When the gas-phase reaction TaF5(NCMe) → TaF5 + MeCN (NCMe: acetonitrile) is calculated with ωB97M-V//PBE0-D3(BJ) (remark: not checked against measurements), the Gibbs energy of reaction at 500 K and 1 bar is 21 kJ/mol and the Gibbs energy of reaction at 700 K and 1 bar is -8 kJ/mol.
We ran ωB97M-V//PBE0-D3(BJ) on the gas-phase reaction ZnMe(OEt) → ZnHMe + MeCHO (remark: not checked against measurements) and found that its Gibbs energy of reaction at 500 K and 1 bar is 25 kJ/mol and its Gibbs energy of reaction at 700 K and 1 bar is -6 kJ/mol.